First-principles data

Task: estimate the r2SCAN+rVV10 result for AlMe2Cl adsorbed on Pt(111), with a quarter layer of O in fcc hollows (2×2) (non-dissociative adsorption, θ = 0.94 nm⁻²) (remark: not checked against measurements; counts from the monomer, though the vapour can be largely dimers; at best metastable, as a reacted form is lower in r2SCAN+rVV10).
Answer: E_ads (negative for stable adsorption) -1.94 eV

Q: What does ωB97M-V//r2SCAN+rVV10 give for Pt(MeCp)Me3 adsorbed on AlN(0001), with NH2 on three in four of the top Al atoms and NH3 on the rest (non-dissociative adsorption, θ = 1.00 nm⁻²) (remark: not checked against measurements; the slab has an unscreened polarization field)?
A: The E_ads (negative for stable adsorption) is -0.70 eV.